| Crystal | System | Method | Remark | Polarization switching barrier [meV per 4-atom cell] |
|---|---|---|---|---|
| single layer of SnS-type SnSe | biaxially strained by +4%, homogeneous polarization reversal with the lattice clamped | r²SCAN+rVV10 | not checked against measurements | 122.72 |
| single layer of SnS-type GeS | biaxially strained by +1%, homogeneous polarization reversal with the lattice clamped | DFT-r2SCAN | not checked against measurements | 698.79 |
| single layer of SnS-type GeSe | at +4% strain along the armchair axis with the other axis held, uniform polarization reversal at fixed lattice | r²SCAN+rVV10 | not checked against measurements | 523.87 |